Computed values

Q: What does DFT-LDA give for Nb₆Si₃S₃Te₂Se (P31m) (remark: doubtful: it includes the strain energy of another functional's geometry)?
A: The Nb₂SiSTe–Nb₂SiSSe mixing energy (P3m1 endmembers as reference) is 0.071 meV per atom.